Simulation summary

formula	space group	theory	result	experiment
Lu<sub>2</sub>TiO<sub>5</sub>	C2/m	r²SCANh	energy gap at the r²SCANh level 4.16 eV	-
iron(II) sulfate	Pnma	r²SCANh	energy gap at the r²SCANh level 3.06 eV; E<sub>g</sub>,dir − E<sub>g</sub> (r2SCANh) 0.00 eV	-
CrVO3	R-3	r²SCANh	energy gap at the r²SCANh level 1.93 eV; E<sub>g</sub>,dir − E<sub>g</sub> (r2SCANh) 0.06 eV	-
Li<sub>2</sub>CrO<sub>3</sub>	C2/c	r²SCANh	energy gap at the r²SCANh level 2.85 eV; E<sub>g</sub>,dir − E<sub>g</sub> (r2SCANh) 0.06 eV	-
Li<sub>2</sub>FeBO<sub>4</sub>	Pc	r²SCANh	energy gap at the r²SCANh level 3.80 eV; E<sub>g</sub>,dir − E<sub>g</sub> (r2SCANh) 0.01 eV	-
Fe2O(PO4)	I41md	r²SCANh	energy gap at the r²SCANh level 0.79 eV	-
AlCrO<sub>3</sub>	R-3	r²SCANh	energy gap at the r²SCANh level 4.75 eV; E<sub>g</sub>,dir − E<sub>g</sub> (r2SCANh) 0.06 eV	-
La<sub>2</sub>V<sub>2</sub>O<sub>3</sub>Se<sub>2</sub>	I4/mmm	r²SCANh	energy gap at the r²SCANh level 1.37 eV; E<sub>g</sub>,dir − E<sub>g</sub> (r2SCANh) 0.80 eV	-
LaCrO3	Pnma	r²SCANh	energy gap at the r²SCANh level 3.85 eV; E<sub>g</sub>,dir − E<sub>g</sub> (r2SCANh) 0.03 eV	optical gap = 3.4 eV (orthorhombic, optical measurement)
Na<sub>2</sub>AcCmPo<sub>4</sub>	I-4m2	r²SCANh	energy gap at the r²SCANh level 2.15 eV; E<sub>g</sub>,dir − E<sub>g</sub> (r2SCANh) 0.00 eV	-
MgCr<sub>2</sub>HfN<sub>4</sub>	P2/m	r²SCANh	energy gap at the r²SCANh level 2.17 eV; E<sub>g</sub>,dir − E<sub>g</sub> (r2SCANh) 0.28 eV	-
La2MgCoO6	R-3	r²SCANh	energy gap at the r²SCANh level 2.32 eV; E<sub>g</sub>,dir − E<sub>g</sub> (r2SCANh) 0.05 eV	-
BaCaSn	Pnma	r²SCANh	energy gap at the r²SCANh level 0.84 eV	-
SrCu<sub>2</sub>O<sub>3</sub>	Cmmm	r²SCANh	energy gap at the r²SCANh level 2.31 eV; E<sub>g</sub>,dir − E<sub>g</sub> (r2SCANh) 0.48 eV	-
rubidium copper trifluoride	I4/mcm	r²SCANh	energy gap at the r²SCANh level 3.40 eV; E<sub>g</sub>,dir − E<sub>g</sub> (r2SCANh) 0.10 eV	-
cubic spinel ZnV<sub>2</sub>O<sub>4</sub>	-	r²SCANh	energy gap at the r²SCANh level 1.97 eV; E<sub>g</sub>,dir − E<sub>g</sub> (r2SCANh) 0.12 eV	-
CsMn<sub>2</sub>AsTe	I4mm	r²SCANh	energy gap at the r²SCANh level 1.77 eV; E<sub>g</sub>,dir − E<sub>g</sub> (r2SCANh) 0.09 eV	-
MnPt3O6	Cmmm	r²SCANh	energy gap at the r²SCANh level 1.12 eV; E<sub>g</sub>,dir − E<sub>g</sub> (r2SCANh) 0.00 eV	-
Cr2O3	R-3c	r²SCANh	energy gap at the r²SCANh level 3.97 eV; E<sub>g</sub>,dir − E<sub>g</sub> (r2SCANh) 0.06 eV	band gap = 3.3 eV (mostly optical)
LiMnCrO<sub>3</sub>	C2	r²SCANh	energy gap at the r²SCANh level 3.30 eV; E<sub>g</sub>,dir − E<sub>g</sub> (r2SCANh) 0.18 eV	-
CoTcCl<sub>6</sub>	R3	r²SCANh	energy gap at the r²SCANh level 2.53 eV; E<sub>g</sub>,dir − E<sub>g</sub> (r2SCANh) 0.01 eV	-
Na2NiFeO4	C2/m	r²SCANh	energy gap at the r²SCANh level 1.17 eV; E<sub>g</sub>,dir − E<sub>g</sub> (r2SCANh) 0.42 eV	-
O1-cobalt dioxide	P-3m1	r²SCANh	energy gap at the r²SCANh level 1.71 eV; E<sub>g</sub>,dir − E<sub>g</sub> (r2SCANh) 0.29 eV	-
CoMoCl<sub>6</sub>	P1	r²SCANh	energy gap at the r²SCANh level 1.05 eV; E<sub>g</sub>,dir − E<sub>g</sub> (r2SCANh) 0.00 eV	-